{"formula": "KFePt2O6", "sg": "P-31m", "case": "temperature: 300", "xc": "Boltzmann equation in r²SCAN+U", "mean relative phonon linewidth at room temperature (r2SCAN+U) [%]": 2.1, "coherence fraction κ_C/κ_L at room temperature (r2SCAN+U, BTE) [%]": 3.91}
{"formula": "KFe2SbO6", "sg": "R-3, rhombohedral", "case": "temperature: 300", "xc": "Boltzmann equation in r²SCAN+U", "mean relative phonon linewidth at room temperature (r2SCAN+U) [%]": 2.2, "coherence fraction κ_C/κ_L at room temperature (r2SCAN+U, BTE) [%]": 4.20}
{"formula": "TbBiV2W2O12", "sg": "P2_1, monoclinic", "case": "temperature: 300", "xc": "Boltzmann equation in r²SCAN+U", "mean relative phonon linewidth at room temperature (r2SCAN+U) [%]": 2.1, "coherence fraction κ_C/κ_L at room temperature (r2SCAN+U, BTE) [%]": 17.92}
{"formula": "Pb2NiWO6", "sg": "Pnma, orthorhombic", "case": "temperature: 300", "xc": "Boltzmann equation in r²SCAN+U", "mean relative phonon linewidth at room temperature (r2SCAN+U) [%]": 7.2, "off-diagonal share of the phonon thermal conductivity at room temperature (Hubbard-corrected r2SCAN) [%]": 45}
{"formula": "Cu3WO6", "sg": "Pa-3", "case": "temperature: 300", "xc": "Boltzmann equation in r²SCAN+U", "mean relative phonon linewidth at room temperature (r2SCAN+U) [%]": 5.2, "coherence fraction κ_C/κ_L at room temperature (r2SCAN+U, BTE) [%]": 28.22}
{"formula": "MoF3", "sg": "P6_322, hexagonal", "case": "temperature: 300", "xc": "Boltzmann equation in r²SCAN+U", "mean relative phonon linewidth at room temperature (r2SCAN+U) [%]": 2.0, "coherence fraction κ_C/κ_L at room temperature (r2SCAN+U, BTE) [%]": 3.12}
{"formula": "pyrochlore Lu2V2O7", "sg": "Fd-3m, cubic", "case": "temperature: 300", "xc": "Boltzmann equation in r²SCAN+U", "mean relative phonon linewidth at room temperature (r2SCAN+U) [%]": 15.0}
{"formula": "GaMoO3", "sg": "P6_3/mmc, hexagonal", "case": "temperature: 300", "xc": "Boltzmann equation in r²SCAN+U", "mean relative phonon linewidth at room temperature (r2SCAN+U) [%]": 0.9, "coherence fraction κ_C/κ_L at room temperature (r2SCAN+U, BTE) [%]": 0.53}